DFT results

With DFT-HSE06, we obtain for a neutral zinc monovacancy (V(Zn)) in LaPd4Zn (Cmmm) (36 atoms per supercell, pure elements as reference) (remark: doubtful: it includes the strain energy of another functional's geometry) a defect formation enthalpy ΔHf of 2.33 eV.
With DFT-PBEsol, we obtain for Sc substituting for Pt (4-fold site) in Pt2Si (P31m) (1 in 18) a lattice parameter along the a axis of 6.644 angstrom, a cell length c of 3.417 angstrom, a doped-site bond distance d_avg, averaged over the 4 nearest neighbours of 2.684 angstrom and a change in average atomic volume of 1.337 %.
Calculations on titanium substituting for zirconium (Ti(Zr)) in ZrPdAs (P31m) (1 out of 9) with PET-OMat-S (machine-learned potential) yield a substitution energy of 0.70 eV.
With r2SCAN+D3(BJ)-ATM, we obtain for phosphorus substituting for oxygen (P(O)) in zircon-type BiVO4 (1 out of 24) a M_tot per cell of 1 μ_B and a maximum site-projected spin moment of 0.425 μ_B.